First-principles data

With BEEF-vdW, we obtain for K2AlO2F (P-3m1) a volume of 13.5 Å^3/atom. With HSE06, we obtain for CNTi8 (No. 225) a volume of 14.5 Å^3/atom. Calculations on AlGa2Pt2 (No. 164) with LDA yield a D(E) averaged from about 0.2 eV below to about 0.2 eV above EF of 0.202 states/eV per atom. With vdW-DF-C09, we obtain for In7Zn2 (No. 162) a calculated band-gap energy of 0.00 eV.